Simulation summary

Formula & Space group & Case & Method & Remark & Result \\
\hline
reaction cyclo[CCCH$_{2}$CHCHCHCHCH]* → cyclo[CCCH$_{2}$CCHCHCHCH]* + H* on Al/Cu-terminated θ-CuAl$_{2}$(101) & - & - & rev-vdW-DF2 & not checked against measurements & surface reaction energy ΔE, each adsorbate in its own cell 0.86 eV \\
Zn diffusion along the Σ13 (320)[001] symmetric tilt grain boundary in fcc Cu & - & - & DFT (PBEsol) & the same calculation in r2SCAN missed its lab check & total activation energy for diffusion along [001] 0.86 eV; total activation energy for diffusion along [2$\bar{3}$0] 1.53 eV \\
reaction 13 Al(CH3CH(CH2)CH3)3(g) + 2 IrF6(g) → Ir2Al9(s) + 4 AlF3(g) + 39 CH3C(CH2)CH3(g) + 39/2 H2(g) & - & - & optB88-vdW//rev-vdW-DF2 & this method missed its lab check, putting depositions too far uphill & electronic reaction energy ΔE$_{r}$ -4.60 eV; Gibbs reaction energy at 200 °C, all gases at 1 bar each -43.73 eV; Gibbs reaction energy at 300 °C, all gases at 1 bar each -50.69 eV; Gibbs reaction energy at 400 °C, all gases at 1 bar each -57.67 eV \\
bare rutile GeO2(110) & - & ordered monolayer of the alcohol C4H10O (R-OH → RO* + H*, R = butyl, H* on a surface anion), 3.74 molecules per nm², 2 per cell & rev-vdW-DF2 & this kind of calculation missed its lab check; sensitive to the slab's thickness; protons moved, so the layer isn't quite the equation's product & adlayer thickness from the outermost atom of the uncoated surface to that of the adsorbates, disregarding hydrogen 4.1 angstrom \\
the aqueous cleavage of the Si-Ge bond of SiH2(GeH3)-GeH3 (a cluster model of SiGe) by HF with H3O⁺ & - & 3 further explicit waters, etchant at 1 mol/L, its parts already together, an alternative to the lowest path found, associative path & LC-ωPBE-D3(BJ)/SMD//B3LYP-D4 & this method missed its lab check; rough, as a constrained structure stands in for a saddle; ωB97M-V's barriers for Ge and SiGe are far above those from measured etch rates & largest free energy barrier at 25 °C measured from the reactants or any preceding minimum 146.9 kJ/mol \\
Ga1 N1 & - & $\mathrm{S_{N}}$–$\mathrm{F_{N}}$ pair, minimum-energy configuration at every charge state & HSE06 hybrid DFT & not checked against measurements & ΔE$_{f}$ (q = +1, E$_{F}$ = E$_{VBM}$) at a hydrostatic volume change ΔV/V$_{0}$ = -1.5% 348 meV; ΔE$_{f}$ (q = +1, E$_{F}$ = E$_{VBM}$) at a hydrostatic volume change ΔV/V$_{0}$ = +1.5% -342 meV; change in defect formation energy at -2% biaxial strain in the (001) plane for charge state +1, with the Fermi level at the VBM 617 meV; change in defect formation energy at +2% biaxial strain in the (001) plane for charge state +1, with the Fermi level at the VBM -536 meV; formation energy at -1% strain under [100] uniaxial stress relative to the unstrained crystal, charge state +1, energetically most favourable orientation, Fermi level at the valence band maximum 54 meV; formation energy at +1% strain under [100] uniaxial stress relative to the unstrained crystal, charge state +1, energetically most favourable orientation, Fermi level at the valence band maximum -144 meV \\
clean C54-TiSi$_{2}$(001) & - & O atom (in C3CoO3; bonded to C, and to Ti of the surface; O-C 1.18 Å, O-surface Ti 2.43 Å) of reacted Co(CO)3(NO) (split into C3CoO3 (on Si and Ti), N (on Si and Ti) and O (on Si and Ti)), at a coverage of 0.64/nm² & r2SCAN ΔSCF on r2SCAN+rVV10 geometries & not checked against measurements; the thin slab distorts; the surface is metastable, as it has a lower form; other products may be lower & ΔBE(O 1s) vs. O bonded to C in Co(CO)$_{3}$(NO)(g) (adsorbate-free surface work function Φ added) -3.54 eV; O 1s BE shift, initial-state part (adsorbate-free surface WF added, reference: O bonded to C in gas-phase Co(CO)$_{3}$(NO)) -0.76 eV; electronic relaxation part of the work-function-corrected oxygen 1s XPS shift vs. O attached to C in Co(CO)$_{3}$(NO) vapour (Φ of the adsorbate-free surface added) -2.78 eV \\
monoclinic ZrO$_{2}$ & P2$_{1}$/c, no. 14 & $\mathrm{Sc_{Zr}}$–$\mathrm{F_{O}}$ pair, net charge 0, at the O lattice position having 3 Zr atoms 2.05 to 2.16 Å away & r2SCAN meta-GGA & such values missed their lab check, which had only other elements & ΔE$_{B}$(Zr 3d) w.r.t. perfect bulk (initial-state approx., 1 atom, 2.8 Å from defect center) 0.16 eV; ΔE$_{B}$(Zr 3d) w.r.t. perfect bulk (initial-state approx., 1 atom, 3.1 Å from defect center) 0.22 eV \\
amorphous In-Ga-Zn-O (In:Ga:Zn = 2:1:2) & - & In atom (neighbours O at 2.08, 2.13, 2.16, 2.17 and 2.19 Å; nearest metal Ga at 3.07 Å; 2.22 Å from the defect) at an O vacancy with one H 3.3 Å away (charge 0; as H on metal; the missing O was bonded to 1 In, 1 Ga and 1 Zn; the metals nearest to the vacant site are In at 1.7 Å, Zn at 2.1 Å, In at 2.2 Å, Ga at 3.4 Å and In at 3.5 Å) & HSE06 on r2SCAN geometries & a learned potential made the glass; this form is never the stable one in HSE06 & s-projected atomic spin population (PAW sphere) 0.013 electrons; spin-up minus spin-down p occupancy of the atom's PAW sphere 0.017 electrons; d spin density integrated over the atom's PAW sphere 0.009 electrons \\
zero-bias MIM junction of FE Hf$_{0.5}$Zr$_{0.5}$O$_{2}$(001) (Pca2_1) with Mo(110) on both sides & - & 8-cation-plane film, ordered cation arrangement, bcc Mo electrodes strained in-plane to match the film, sharp interfaces, single domain, P referenced to the cubic fluorite phase and pointing up, O interstitial between cation planes 5 and 6 counted from the bottom, 1 per 79 Å², charge-neutral supercell & PBEsol with a finer k-mesh on r2SCAN+rVV10 geometries & not checked against measurements; the added atom left the layer that it was put in; the defect may be spread over several sites; includes a change in the film far from the defect & ΔE$_{f}$(added O), O$_{2}$ reference at 0 K, uncorrected -3.61 eV \\
Ge & - & point defect $\mathrm{H_{i}}$, at the measured lattice, charge 0, spin 1/2, about D3d symmetry, nucleus: Ge with 4 Ge at 2.44 to 2.45 Å, 7.66 Å from the atom with the most spin, mean of 6 alike & HSE06 hybrid DFT & this charge is never the stable one; probably depends on the cell's size; the isotropic part lacks core polarization & principal HFCC A(⁷³Ge), smallest in magnitude -7.91 MHz; intermediate-magnitude principal value of the ⁷³Ge hyperfine tensor -7.94 MHz; ⁷³Ge principal hyperfine coupling constant (largest in magnitude) -8.30 MHz \\
α-quartz SiO$_{2}$ & P3$_{2}$21, no. 154 & $\mathrm{Ga_{Si}}$–$\mathrm{As_{Si}}$ pair, charge -1, spin 1/2, about C1 symmetry, nucleus: O with 2 Si at 1.60 to 1.61 Å, 4.21 Å from the atom with the most spin & HSE06 hybrid DFT & this charge is never the stable one & principal component of A(¹⁷O) with the smallest absolute value -4.28 MHz; intermediate-magnitude principal value of the ¹⁷O hyperfine tensor -4.42 MHz; ¹⁷O A-tensor eigenvalue of largest magnitude -10.2 MHz; core correction A$_{1c}$ to the ¹⁷O Fermi-contact hyperfine coupling 1.39 MHz \\
extra oxygen atom in an interstitial position near the boundary between HfO$_{2}$ (amorphous) and WS$_{2}$ (monolayer) & - & 0.3 Å into the monolayer WS2 from interface 1, bonded to 3 Hf at charge +1, bonded to 3 Hf at charge -2 & HISS & one site in one model; shallow levels aren't counted; includes a wider rearrangement of the stack; the defect moves or rebonds away from this site; its depth differs with its charge & energetically favored charge state with E$_{F}$ at the top of the valence band of monolayer WS$_{2}$ 0.00 e; q$_{stable}$ (E$_{F}$ = E$_{CBM}$ of monolayer WS$_{2}$) -2 e \\
gaseous nBuSH & - & name: 1-butanethiol & G0W0@ωB97X-D3(BJ)//ωB97X-D3(BJ) & - & binding energy of occupied level 1, counted from the highest, with levels of like energy grouped 9.3 eV; binding energy of occupied level 2, counted from the highest, with levels of like energy grouped 11.5 eV; binding energy of occupied level 3, counted from the highest, with levels of like energy grouped 12.2 eV; binding energy of occupied level 4, counted from the highest, with levels of like energy grouped 12.6 eV; binding energy of occupied level 5, counted from the highest, with levels of like energy grouped 13.0 eV; binding energy of occupied level 6, counted from the highest, with levels of like energy grouped 14.2 eV \\
amorphous In-Ga-Zn-O (In:Ga:Zn = 3:1:2) & - & O atom (of a hydroxyl; neighbours In at 2.08 Å (which has 6 O), In at 2.13 Å (6 O), Zn at 2.15 Å (5 O); H at 1.005 Å; 1.01 Å from the defect) at interstitial H (charge +1; as a hydroxyl; nearest metals In at 2.5 Å, Ga at 2.5 Å, In at 2.6 Å, In at 2.7 Å and Zn at 2.8 Å) & r2SCAN ΔSCF & a learned potential made the glass; without the cell's charged background, about 0.2 eV higher per unit of positive charge & O 1s BE shift vs. mean O BE of the defect-free film 1.18 eV \\
amorphous indium zinc oxide with an atomic In:Zn ratio of 5:1 & - & O atom (bonded to 3 In and 1 Zn; 2.43 Å from the defect) at an O vacancy holding two H (charge +2; as one H on metal and a hydroxyl; the missing O was bonded to 3 In; nearest metals In at 2.0 Å, In at 2.3 Å, In at 2.7 Å, Zn at 2.8 Å and In at 3.5 Å) & r2SCAN meta-GGA & such values missed their lab check; a learned potential made the glass & ¹⁷O quadrupole coupling constant (C_Q) 2.62 MHz; quadrupole asymmetry parameter η 0.22 \\